Computed values

Task: estimate the optB88-vdW//rev-vdW-DF2 result for SiH3SiH2 adsorbed on the Ru/Si-terminated (110) facet of RuSi with CsCl-type structure at an Si precoverage of 14.4 per nm² (slab cell with a surface area of 0.97 nm²) (remark: the same calculation in rev-vdW-DF2 missed its lab check on clean surfaces; the surface itself rearranges).
Answer: formation energy relative to SiH4(g) and H2(g) -0.61 eV